We ran r²SCAN on O on P's site in zinc-blende GaP in F-43m (net spin 1 μB at charge 0 and 0 μB at charge -1) and found that its ΔQ in the one-dimensional configuration coordinate diagram (0/-1) is 8.33 amu^½ Å and its ΔR_max between charge states 0 and -1 is 0.71 Å.
When Ge on Si's site next to a vacancy of N in β-Si3N4 in P63/m (on the N site with 3 Si neighbours at a mean 1.74 Å, net spin 1 μB at charge -2 and 0 μB at charge -3, in a metastable form at charge -3) is calculated with HSE, the ΔQ in the one-dimensional configuration coordinate diagram (-2/-3) is 2.31 amu^½ Å and the ΔR_max between charge states -2 and -3 is 0.23 Å.
We ran r²SCAN on W on the Hf site in monoclinic HfO₂ in P2₁/c (total magnetic moment 2 μB for q = -2 and 1 μB for q = -3, metastable configuration at q = -2) (remark: one charge is never the lowest (negative U); the same atoms are lower as another defect) and found that its ΔQ in the one-dimensional configuration coordinate diagram (-2/-3) is 8.82 amu^½ Å and its ΔR_max between charge states -2 and -3 is 1.19 Å.
We ran HISS on Co on Si's site in 4H-SiC in P63mc (on the hexagonal site of Si, net spin 4 μB at charge -1 and 3 μB at charge -2) (remark: the spin is unsure) and found that its ΔQ in the one-dimensional configuration coordinate diagram (-1/-2) is 0.51 amu^½ Å and its ΔR_max between charge states -1 and -2 is 0.05 Å.
We ran HISS on Se on O's site in alpha-quartz SiO2 in P3221 (net spin 2 μB at charge +2 and 1 μB at charge +1, in a metastable form at charge +2) and found that its ΔQ in the one-dimensional configuration coordinate diagram (+2/+1) is 8.96 amu^½ Å and its ΔR_max between charge states +2 and +1 is 1.15 Å.
When Y in an interstitial position in Si (net magnetization 0 μB (q = +3), 1 μB (q = +2)) is calculated with DD-r2SCAN, the ΔQ in the one-dimensional configuration coordinate diagram (+3/+2) is 0.80 amu^½ Å and the ΔR_max between charge states +3 and +2 is 0.04 Å.
We ran r²SCAN on a vacancy of As in zinc-blende GaAs in F-43m (net spin 0 μB at charge +3 and 1 μB at charge +2) (remark: one charge is never the lowest (negative U); one charge would lose its carrier to a band) and found that its ΔQ in the one-dimensional configuration coordinate diagram (+3/+2) is 4.87 amu^½ Å and its ΔR_max between charge states +3 and +2 is 0.31 Å.
We ran HSE on hydrogen interstitial near the heterointerface of an amorphous Al₂O₃ film on amorphous InGaZnO₄ (distance to interface 1 = 4.5 Å, in a-InGaZnO₄, CN(O) = 1 at q = +1, CN(Ga) = 1 at q = -1) (remark: one site in one model; one charge is only metastable; the glass itself may hold the carrier; its depth differs with its charge; this method missed its lab check; includes rebonding) and found that its ΔQ = (Σ mi ΔR_i²)^½ between charge states +1 and -1 is 17.1 amu^½ Å.
We ran HSE on Zn on Hf's site near the interface of amorphous HfO2 on amorphous In3GaZn2O8 (5.8 Å into the amorphous HfO2 from interface 2, at a site bonded to 6 O) (remark: one site in one model; a metastable level; this method missed its lab check; includes rebonding) and found that its ΔQ = (Σ mi ΔR_i²)^½ between charge states 0 and -1 is 10.1 amu^½ Å.
When Au in an interstitial position in corundum (Al₂O₃) (net magnetization 1 μB (q = +2), 0 μB (q = +1)) is calculated with r²SCAN (remark: the same atoms are lower as another defect; it has rearranged away from the named sites), the ΔQ in the one-dimensional configuration coordinate diagram (+2/+1) is 5.76 amu^½ Å and the ΔR_max between charge states +2 and +1 is 0.39 Å.
We ran HISS on Ru on the Al site in AlN (net magnetization 0 μB (q = +1), 1 μB (q = 0)) and found that its ΔQ in the one-dimensional configuration coordinate diagram (+1/0) is 1.25 amu^½ Å and its ΔR_max between charge states +1 and 0 is 0.16 Å.
We ran r²SCAN on N on O's site in β-Ga2O3 in C2/m (on the O site with 3 Ga neighbours at a mean 1.91 Å, net spin 1 μB at charge +2 and 0 μB at charge +1, in a metastable form at charge +1) and found that its ΔQ in the one-dimensional configuration coordinate diagram (+2/+1) is 4.25 amu^½ Å and its ΔR_max between charge states +2 and +1 is 0.42 Å.
When a C vacancy near the interface of SiO2 on 4H-SiC(11-20) (interface 2, 5.3 Å deep in SiC (4H polytype), site with Si coordination number 4) is calculated with HSE (remark: one site in one model; this method missed its lab check; includes rebonding), the ΔQ = (Σ mi ΔR_i²)^½ between charge states 0 and -2 is 5.6 amu^½ Å.
We ran HSE on O-vacancy defect near the interface between SiO₂ and GaN(11̄00) (a-SiO₂ side, 5.4 Å from interface 2, site with 2 Si nearest neighbors) (remark: one site in one model; a metastable level; this method missed its lab check; includes rebonding) and found that its ΔQ = (Σ mi ΔR_i²)^½ between charge states +2 and +1 is 14.4 amu^½ Å.
We ran HISS on a native Ga interstitial in InGaZnO₄ in P2/m (ordered-cation model, N↑ − N↓ equivalent to 1 μB at q = +2 and 0 μB at q = +1, q = +1 not in its lowest-energy configuration but a metastable one) (remark: one charge is never the lowest (negative U); the same atoms are lower as another defect) and found that its ΔQ in the one-dimensional configuration coordinate diagram (+2/+1) is 1.89 amu^½ Å and its ΔR_max between charge states +2 and +1 is 0.15 Å.
We ran HISS on Ag on the Ti site in rutile TiO₂ (net magnetization 0 μB (q = +1), 1 μB (q = 0)) (remark: the same atoms are lower as another defect; depends on the cell's size) and found that its ΔQ in the one-dimensional configuration coordinate diagram (+1/0) is 1.36 amu^½ Å and its ΔR_max between charge states +1 and 0 is 0.13 Å.
We ran HISS on Ru in an interstitial position in GaN (net magnetization 0 μB (q = +2), 1 μB (q = +1)) (remark: one charge is never the lowest (negative U)) and found that its ΔQ in the one-dimensional configuration coordinate diagram (+2/+1) is 2.47 amu^½ Å and its ΔR_max between charge states +2 and +1 is 0.19 Å.
We ran r²SCAN on Hg on a lattice site in cubic diamond (C) (net magnetization 2 μB (q = 0), 1 μB (q = -1)) (remark: the spin is unsure) and found that its ΔQ in the one-dimensional configuration coordinate diagram (0/-1) is 0.88 amu^½ Å and its ΔR_max between charge states 0 and -1 is 0.05 Å.
We ran HISS on Co on the Hf site in ordered Hf₀.₅Zr₀.₅O₂ in Pc (net magnetization 5 μB (q = 0), 4 μB (q = -1)) (remark: the same atoms are lower as another defect) and found that its ΔQ in the one-dimensional configuration coordinate diagram (0/-1) is 3.19 amu^½ Å and its ΔR_max between charge states 0 and -1 is 0.25 Å.
When Rh on a lattice site in Ge (net magnetization 0 μB (q = +1), 1 μB (q = 0)) is calculated with r²SCAN, the ΔQ in the one-dimensional configuration coordinate diagram (+1/0) is 0.64 amu^½ Å and the ΔR_max between charge states +1 and 0 is 0.02 Å.
When hydrogen interstitial near the heterointerface of an amorphous Al₂O₃ film on amorphous InGa₃Zn₂O₈ (distance to interface 2 = 5.7 Å, in a-Al₂O₃, CN(O) = 1 at q = +1, CN(Al) = 2 at q = -1) is calculated with HSE (remark: one site in one model; a metastable level; its depth differs with its charge; this method missed its lab check; includes rebonding), the ΔQ = (Σ mi ΔR_i²)^½ between charge states 0 and -1 is 8.0 amu^½ Å.
We ran HSE on oxygen vacancy near the GeO₂/Ge(001) interface (a-GeO₂ side, 3.5 Å from interface 2, site with 2 Ge nearest neighbors) (remark: one site in one model; one charge is only metastable; this method missed its lab check; includes rebonding) and found that its ΔQ = (Σ mi ΔR_i²)^½ between charge states +2 and +1 is 13.7 amu^½ Å.
When an O vacancy defect in ZnO (net magnetization 0 μB (q = +2), 1 μB (q = +1)) is calculated with DD-r2SCAN (remark: one charge is never the lowest (negative U)), the ΔQ in the one-dimensional configuration coordinate diagram (+2/+1) is 6.12 amu^½ Å and the ΔR_max between charge states +2 and +1 is 0.37 Å.
When a Si vacancy defect in Si₂N₂O in Cmc2₁ (total magnetic moment 0 μB for q = -2 and 1 μB for q = -3, metastable configuration at q = -3) is calculated with r²SCAN, the ΔQ in the one-dimensional configuration coordinate diagram (-2/-3) is 4.15 amu^½ Å and the ΔR_max between charge states -2 and -3 is 0.80 Å.